First-principles data

[rSCAN] tetragonal Al2PtMo (space group No. 123), (001) plane strained biaxially by -3%, remaining dimensions unchanged: density of states within about 0.2 eV of the Fermi level = 0.657 states/eV per atom, mean Fermi velocity = 3.345 10⁵ m/s, energy relative to the unstrained cell = 37.34 meV/atom, mean in-plane stress, positive in tension = -14.58 GPa
[r2SCAN+SOC] tetragonal CuFeN (space group No. 129), under 12 GPa: density of states within about 0.2 eV of the Fermi level = 0.509 states/eV per atom, largest spin moment on one atom = 3.082 μB, largest orbital moment on one atom, in size = 0.023 μB
[HISS+SOC] rhombohedral NiSrGe2 (space group No. 166): density of states within about 0.2 eV of the Fermi level = 0.242 states/eV per atom, mean Fermi velocity = 8.623 10⁵ m/s
[BLYP] tetragonal InCuPd2 (space group No. 123): density of states within about 0.2 eV of the Fermi level = 0.249 states/eV per atom, mean Fermi velocity = 6.007 10⁵ m/s
[DFT (LDA)] trigonal Al2Au3PdZr2 (space group No. 156): density of states within about 0.2 eV of the Fermi level = 0.530 states/eV per atom
[WC] L12 Ni3Pt (space group No. 221): density of states within about 0.2 eV of the Fermi level = 1.649 states/eV per atom, mean Fermi velocity = 2.529 10⁵ m/s, spin polarisation near the Fermi level = -61.46 %, largest spin moment on one atom = 0.694 μB
[DFT-PBEsol] orthorhombic Zr3ZnN (space group No. 47): density of states within about 0.2 eV of the Fermi level = 0.627 states/eV per atom, Drude plasma energy (mean over directions) = 3.643 eV, resistivity times mean free path, ρλ (mean over directions) = 14.54 10⁻¹⁶ Ω m²
[HISS] rhombohedral Zn2AuBa (space group No. 160): density of states within about 0.2 eV of the Fermi level = 0.404 states/eV per atom, mean Fermi velocity = 7.513 10⁵ m/s
[DFT-PBEsol] tetragonal Cu5ZnPt2 (space group No. 139): density of states within about 0.2 eV of the Fermi level = 0.237 states/eV per atom, shear modulus (Hill average) = 75.55 GPa, Young's modulus (Hill average) = 200.6 GPa, elastic constant C11 = 319.7 GPa, elastic constant C12 = 104.8 GPa, elastic constant C13 = 159.8 GPa
[optB86b-vdW] MoPd2 (space group I4/mmm), on the lattice of TaPd2: density of states within about 0.2 eV of the Fermi level = 0.985 states/eV per atom, mean Fermi velocity = 1.922 10⁵ m/s
[DFT-r2SCAN] RuB (space group P-6m2), +3.6% biaxial strain in the (11-20) plane: density of states within about 0.2 eV of the Fermi level = 0.282 states/eV per atom, mean Fermi velocity = 6.512 10⁵ m/s, energy relative to the unstrained cell = 54.70 meV/atom, mean in-plane stress, positive in tension = 22.89 GPa
[DFT-PBEsol] orthorhombic ZrBe (space group No. 63): density of states within about 0.2 eV of the Fermi level = 1.271 states/eV per atom, mean Fermi velocity = 2.808 10⁵ m/s, shear modulus (Hill average) = 41.17 GPa, Young's modulus (Hill average) = 109.5 GPa, Drude plasma energy (mean over directions) = 4.730 eV, resistivity times mean free path, ρλ (mean over directions) = 7.499 10⁻¹⁶ Ω m²